With hybrid DFT (HSE06), we obtain for SrPb$_{5}$Si$_{2}$Cl$_{4}$ (space group C2/m, #12) a formation energy of -0.63 eV per atom.

With r2SCAN+rVV10, we obtain for ordered MgP$_{0.5}$As$_{1.5}$ (space group Cmc2$_{1}$, #36) (remark: doubtful: it includes the strain energy of another functional's geometry) a formation energy of -0.31 eV per atom.